Calculated properties

Within LAK on r²SCAN geometries, an O atom (bonded to 3 In and 1 Ga; 2.67 Å from the defect) at an O vacancy (charge 0; the missing O was bonded to 4 In; nearest metals In at 1.8 Å, In at 1.9 Å, In at 2.4 Å, In at 2.5 Å and Ga at 3.5 Å) in amorphous In-Ga mixed oxide with a molar In-to-Ga ratio of 2:1 (remark: such values missed their lab check; a learned potential made the glass) is found to have a ¹⁷O NMR quadrupolar coupling parameter C_Q of 2.08 MHz. Within HSE06 on r²SCAN geometries, an O atom (bonded to 1 In and 2 Ga; 3.23 Å from the defect) (the lower in coupling of 2 such) at an O vacancy (charge 0; the missing O was bonded to 3 Ga; nearest metals Ga at 1.5 Å, Ga at 1.6 Å, Ga at 2.6 Å, In at 3.1 Å and Ga at 3.4 Å) in amorphous In-Ga mixed oxide with a molar In-to-Ga ratio of 1:2 (remark: such values missed their lab check; a learned potential made the glass) is found to have a ¹⁷O NMR quadrupolar coupling parameter C_Q of 4.48 MHz. An O atom (bonded to 3 In and 1 Zn; 2.52 Å from the defect) at an O vacancy holding one H (charge +1; as H on metal; the missing O was bonded to 3 In and 1 Zn; nearest metals In at 2.0 Å, Zn at 2.2 Å, In at 2.2 Å, In at 2.7 Å and Zn at 3.3 Å) in amorphous In-Zn mixed oxide with a molar In-to-Zn ratio of 2:1 was studied in HSE06 on r²SCAN geometries (remark: such values missed their lab check; a learned potential made the glass), where its ¹⁷O NMR quadrupolar coupling parameter C_Q equals 5.67 MHz. An O atom (bonded to 1 In and 3 Zn; 3.02 Å from the defect) at interstitial H (charge -1; as H on metal; nearest metals Zn at 1.6 Å, Zn at 1.7 Å, Zn at 3.2 Å, Zn at 3.2 Å and Zn at 3.2 Å) in amorphous In-Zn mixed oxide with a molar In-to-Zn ratio of 1:2 was studied in LAK on r²SCAN geometries (remark: such values missed their lab check; a learned potential made the glass; usually not the lowest form at this charge), where its ¹⁷O NMR quadrupolar coupling parameter C_Q equals -1.98 MHz. Within DFT (r2SCAN), an O atom (bonded to 2 In and 2 Zn; 2.79 Å from the defect) at an O vacancy holding one H (charge -1; as H on metal; the missing O was bonded to 1 In and 2 Zn; nearest metals Zn at 1.8 Å, In at 2.4 Å, Zn at 2.4 Å, In at 3.4 Å and Zn at 3.7 Å) in amorphous In-Zn oxide (In:Zn = 1:1) (remark: such values missed their lab check; a learned potential made the glass; it may ionize in a larger cell; metals trap two of the electrons, and in HSE06 such forms are almost never as stable as charge +1) is found to have a ¹⁷O NMR quadrupolar coupling parameter C_Q of -3.61 MHz and a quadrupolar asymmetry parameter η$_{Q}$ of 0.39. An O atom (bonded to 1 In and 2 Ga; 3.25 Å from the defect) at interstitial H (charge -1; as H on metal; nearest metals Ga at 1.5 Å, In at 2.3 Å, Ga at 2.3 Å, Ga at 3.5 Å and Ga at 3.5 Å) in amorphous In-Ga mixed oxide with a molar In-to-Ga ratio of 1:5 was studied in LAK on r²SCAN geometries (remark: such values missed their lab check; a learned potential made the glass; usually not the lowest form at this charge; includes a lasting rearrangement of the glass), where its ¹⁷O NMR quadrupolar coupling parameter C_Q equals 6.55 MHz. An O atom (bonded to 4 Zn; 3.93 Å from the defect) at an O vacancy with one H 3.0 Å away (charge -1; as H on metal; the missing O was bonded to 1 Ga and 2 Zn; the metals nearest to the vacant site are Ga at 1.6 Å, Zn at 1.7 Å, Zn at 2.0 Å, Zn at 3.0 Å and Zn at 3.2 Å) in a-InGaZnO (In:Ga:Zn = 5:1:3) was studied in DFT (r2SCAN) (remark: such values missed their lab check; a learned potential made the glass; it may ionize in a larger cell; metals trap two of the electrons, and in HSE06 such forms are almost never as stable as charge +1), where its ¹⁷O NMR quadrupolar coupling parameter C_Q equals 3.16 MHz and its quadrupolar asymmetry parameter η$_{Q}$ equals 0.82. Within HSE06 on r²SCAN geometries, an O atom (bonded to 1 In and 3 Zn at 1.92 to 2.20 Å) in amorphous In-Zn oxide (In:Zn = 1:3) (defect-free, quenched sample 6) (remark: such values missed their lab check; a learned potential made the glass) is found to have a ¹⁷O NMR quadrupolar coupling parameter C_Q of 3.00 MHz. Within DFT (r2SCAN), an O atom (bonded to 2 In, 1 Ga and 1 Zn; 3.59 Å from the defect) at interstitial H (charge +1; as a hydroxyl; nearest metals Zn at 2.4 Å, Ga at 2.5 Å, In at 2.7 Å, Zn at 2.8 Å and Zn at 2.9 Å) in a-InGaZnO (In:Ga:Zn = 1:2:1) (remark: such values missed their lab check; a learned potential made the glass) is found to have a ¹⁷O NMR quadrupolar coupling parameter C_Q of -3.51 MHz and a quadrupolar asymmetry parameter η$_{Q}$ of 0.43. An O atom (bonded to 1 In and 2 Ga; to 2 In and 2 Ga without the defect; 3.05 Å from the defect) at an O vacancy (charge 0; the missing O was bonded to 2 In and 2 Zn; nearest metals Zn at 1.8 Å, In at 1.9 Å, Zn at 2.1 Å, In at 2.4 Å and Ga at 3.4 Å) in a-InGaZnO (In:Ga:Zn = 4:2:3) was studied in LAK on r²SCAN geometries (remark: such values missed their lab check; a learned potential made the glass; the sign means little, as η is near 1), where its ¹⁷O NMR quadrupolar coupling parameter C_Q equals -2.68 MHz. Within LAK on r²SCAN geometries, an O atom (bonded to 1 In and 2 Ga; 3.35 Å from the defect) at an O vacancy (charge 0; the missing O was bonded to 2 In and 2 Zn; nearest metals Zn at 1.4 Å, In at 1.8 Å, Zn at 2.3 Å, In at 3.1 Å and Zn at 3.2 Å) in a-InGaZnO (In:Ga:Zn = 1:3:2) (remark: such values missed their lab check; a learned potential made the glass) is found to have a ¹⁷O NMR quadrupolar coupling parameter C_Q of -2.28 MHz. Within DFT (r2SCAN), an O atom (bonded to 1 In, 1 Ga and 2 Zn; 3.44 Å from the defect) at an O vacancy holding one H (charge -1; as H on metal; the missing O was bonded to 1 Ga and 2 Zn; nearest metals Zn at 1.2 Å, Zn at 1.8 Å, Ga at 1.9 Å, Zn at 3.3 Å and Ga at 3.8 Å) in low-density non-crystalline InGaZnO$_{4}$ (mass density 5.53 g/cm³) (remark: such values missed their lab check; a learned potential made the glass; it may ionize in a larger cell; metals trap two of the electrons, and in HSE06 such forms are almost never as stable as charge +1) is found to have a ¹⁷O NMR quadrupolar coupling parameter C_Q of 2.12 MHz and a quadrupolar asymmetry parameter η$_{Q}$ of 0.67. Within LAK on r²SCAN geometries, an O atom (bonded to 3 In and 1 Zn; 3.93 Å from the defect) at an O vacancy with one H 2.0 Å away (charge -1; as H on metal; the missing O was bonded to 3 In and 1 Ga; the metals nearest to the vacant site are Ga at 1.8 Å, In at 1.8 Å, In at 2.2 Å, In at 2.4 Å and Ga at 3.8 Å) in a-InGaZnO (In:Ga:Zn = 3:2:1) (remark: such values missed their lab check; a learned potential made the glass; it may ionize in a larger cell; metals trap two of the electrons, and in HSE06 such forms are almost never as stable as charge +1) is found to have a ¹⁷O NMR quadrupolar coupling parameter C_Q of 3.08 MHz. Within HSE06 on r²SCAN geometries, an O atom (bonded to 4 Zn; 3.51 Å from the defect) at interstitial H (charge -1; as a hydroxyl; nearest metals Zn at 2.5 Å, Zn at 2.5 Å, Zn at 3.3 Å, Zn at 3.4 Å and Zn at 3.6 Å) in amorphous Ga-Zn mixed oxide with a molar Ga-to-Zn ratio of 1:5 (remark: such values missed their lab check; a learned potential made the glass; it may ionize in a larger cell; metals trap two of the electrons, and in HSE06 such forms are almost never as stable as charge +1) is found to have a ¹⁷O NMR quadrupolar coupling parameter C_Q of 1.96 MHz. Within LAK on r²SCAN geometries, an O atom (bonded to 2 Ga and 1 Zn; 2.79 Å from the defect) at interstitial H (charge -1; as H on metal; nearest metals Ga at 1.7 Å, Ga at 1.8 Å, Zn at 2.7 Å, Zn at 3.0 Å and Ga at 3.1 Å) in amorphous Ga-Zn mixed oxide with a molar Ga-to-Zn ratio of 2:1 (remark: such values missed their lab check; a learned potential made the glass; usually not the lowest form at this charge) is found to have a ¹⁷O NMR quadrupolar coupling parameter C_Q of 5.49 MHz. An O atom (bonded to 4 In; 2.73 Å from the defect) at an O vacancy holding one H (charge +1; as H on metal; the missing O was bonded to 4 In; nearest metals In at 1.9 Å, In at 2.2 Å, In at 2.2 Å, In at 2.7 Å and In at 3.4 Å) in amorphous In$_{2}$O$_{3}$ (a-In$_{2}$O$_{3}$) was studied in LAK on r²SCAN geometries (remark: such values missed their lab check; a learned potential made the glass), where its ¹⁷O NMR quadrupolar coupling parameter C_Q equals -1.14 MHz. An O atom (bonded to 3 In; 3.28 Å from the defect) at an O vacancy (charge 0; the missing O was bonded to 4 In; nearest metals In at 1.9 Å, In at 1.9 Å, In at 2.3 Å, In at 2.4 Å and In at 3.8 Å) in amorphous In-Zn mixed oxide with a molar In-to-Zn ratio of 5:1 was studied in LAK on r²SCAN geometries (remark: such values missed their lab check; a learned potential made the glass; it may ionize in a larger cell), where its ¹⁷O NMR quadrupolar coupling parameter C_Q equals 3.70 MHz. Within HSE06 on r²SCAN geometries, an O atom (bonded to 2 Ga and 2 Zn at 1.85 to 2.40 Å) in amorphous Ga-Zn mixed oxide with a molar Ga-to-Zn ratio of 1:1 (quenched sample no. 5, free of defects) (remark: such values missed their lab check; a learned potential made the glass; the sign means little, as η is near 1) is found to have a ¹⁷O NMR quadrupolar coupling parameter C_Q of -4.06 MHz. Within HSE06 on r²SCAN geometries, an O atom (bonded to 2 In, 1 Ga and 1 Zn; 3.09 Å from the defect) at an O vacancy holding two H (charge 0; as two H on metals; the missing O was bonded to 1 In, 1 Ga and 1 Zn; nearest metals Zn at 2.1 Å, Ga at 2.2 Å, In at 2.6 Å, Ga at 2.8 Å and Zn at 3.1 Å) in a-InGaZnO (In:Ga:Zn = 1:4:1) (remark: such values missed their lab check; a learned potential made the glass) is found to have a ¹⁷O NMR quadrupolar coupling parameter C_Q of 3.51 MHz. An O atom (bonded to 3 Ga; 3.91 Å from the defect) at interstitial H (charge -1; as a hydroxyl; nearest metals Ga at 2.3 Å, Ga at 2.4 Å, Ga at 2.6 Å, Ga at 2.7 Å and Zn at 3.1 Å) in amorphous Ga-Zn mixed oxide with a molar Ga-to-Zn ratio of 5:1 was studied in DFT (r2SCAN) (remark: such values missed their lab check; a learned potential made the glass; metals trap two of the electrons), where its ¹⁷O NMR quadrupolar coupling parameter C_Q equals 4.87 MHz and its quadrupolar asymmetry parameter η$_{Q}$ equals 0.38. An O atom (bonded to 1 In, 1 Ga and 1 Zn; 3.73 Å from the defect) at an O vacancy holding one H (charge -1; as H on metal; the missing O was bonded to 2 In and 2 Zn; nearest metals In at 2.0 Å, Zn at 2.0 Å, In at 2.1 Å, Zn at 2.3 Å and Ga at 3.4 Å) in a-InGaZnO (In:Ga:Zn = 2:1:2) was studied in DFT (r2SCAN) (remark: such values missed their lab check; a learned potential made the glass; it may ionize in a larger cell; metals trap two of the electrons, and in HSE06 such forms are almost never as stable as charge +1), where its ¹⁷O NMR quadrupolar coupling parameter C_Q equals 3.70 MHz and its quadrupolar asymmetry parameter η$_{Q}$ equals 0.49. Within LAK on r²SCAN geometries, an O atom (bonded to 1 In, 1 Ga and 1 Zn; to 1 In, 2 Ga and 1 Zn without the defect; 3.37 Å from the defect) at an O vacancy holding one H (charge +1; as H on metal; the missing O was bonded to 2 In and 2 Ga; nearest metals Ga at 1.9 Å, Ga at 2.2 Å, In at 2.4 Å, In at 2.4 Å and Zn at 3.5 Å) in a-InGaZnO (In:Ga:Zn = 2:3:1) (remark: such values missed their lab check; a learned potential made the glass) is found to have a ¹⁷O NMR quadrupolar coupling parameter C_Q of -3.68 MHz. Within HSE06 on r²SCAN geometries, an O atom (bonded to 1 In, 1 Ga and 1 Zn at 1.82 to 2.10 Å) in a-InGaZnO (In:Ga:Zn = 5:1:6) (quenched sample no. 7, free of defects) (remark: such values missed their lab check; a learned potential made the glass) is found to have a ¹⁷O NMR quadrupolar coupling parameter C_Q of 4.46 MHz. Within DFT (r2SCAN), an O atom (bonded to 3 Ga; 2.79 Å from the defect) at interstitial H (charge -1; as a hydroxyl; nearest metals Ga at 2.4 Å, Ga at 2.6 Å, Ga at 2.8 Å, Ga at 2.8 Å and Ga at 2.9 Å) in amorphous Ga$_{2}$O$_{3}$ (a-Ga$_{2}$O$_{3}$) (remark: such values missed their lab check; a learned potential made the glass; metals trap two of the electrons) is found to have a ¹⁷O NMR quadrupolar coupling parameter C_Q of 6.25 MHz and a quadrupolar asymmetry parameter η$_{Q}$ of 0.49. An O atom (bonded to 1 In, 1 Ga and 2 Zn; 2.86 Å from the defect) at an O vacancy (charge +2; the missing O was bonded to 1 Ga and 2 Zn; nearest metals Zn at 1.8 Å, Ga at 2.4 Å, Zn at 2.5 Å, Zn at 2.7 Å and Ga at 2.8 Å) in a-InGaZnO (In:Ga:Zn = 1:3:6) was studied in HSE06 on r²SCAN geometries (remark: such values missed their lab check; a learned potential made the glass; includes a lasting rearrangement of the glass), where its ¹⁷O NMR quadrupolar coupling parameter C_Q equals 4.78 MHz. An O atom (bonded to 2 In and 1 Ga at 1.80 to 2.10 Å) in amorphous In-Ga mixed oxide with a molar In-to-Ga ratio of 1:1 (quenched sample no. 6, free of defects) was studied in DFT (r2SCAN) (remark: such values missed their lab check; a learned potential made the glass), where its ¹⁷O NMR quadrupolar coupling parameter C_Q equals 3.76 MHz and its quadrupolar asymmetry parameter η$_{Q}$ equals 0.39. Within LAK on r²SCAN geometries, an O atom (bonded to 3 In and 1 Ga; 3.68 Å from the defect) at an O vacancy holding one H (charge -1; as H on metal; the missing O was bonded to 2 In and 2 Zn; nearest metals Zn at 1.7 Å, In at 1.9 Å, Zn at 2.2 Å, In at 2.4 Å and Zn at 3.3 Å) in a-InGaZnO (In:Ga:Zn = 3:1:1) (remark: such values missed their lab check; a learned potential made the glass; it may ionize in a larger cell; metals trap two of the electrons, and in HSE06 such forms are almost never as stable as charge +1) is found to have a ¹⁷O NMR quadrupolar coupling parameter C_Q of -3.45 MHz. Within DFT (r2SCAN), an O atom (bonded to 1 Ga and 3 Zn at 1.90 to 2.12 Å) in amorphous Ga-Zn oxide (Ga:Zn = 1:2) (defect-free, quenched sample 6) (remark: such values missed their lab check; a learned potential made the glass; the sign means little, as η is near 1) is found to have a ¹⁷O NMR quadrupolar coupling parameter C_Q of -2.77 MHz and a quadrupolar asymmetry parameter η$_{Q}$ of 0.95. An O atom (bonded to 1 Ga and 2 Zn at 1.84 to 1.96 Å) in a-InGaZnO (In:Ga:Zn = 2:1:3) (quenched sample no. 7, free of defects) was studied in HSE06 on r²SCAN geometries (remark: such values missed their lab check; a learned potential made the glass), where its ¹⁷O NMR quadrupolar coupling parameter C_Q equals 4.61 MHz. Within HSE06 on r²SCAN geometries, an O atom (bonded to 1 In and 2 Ga at 1.85 to 2.19 Å) in amorphous In-Ga mixed oxide with a molar In-to-Ga ratio of 3:1 (quenched sample no. 6, free of defects) (remark: such values missed their lab check; a learned potential made the glass) is found to have a ¹⁷O NMR quadrupolar coupling parameter C_Q of 6.60 MHz.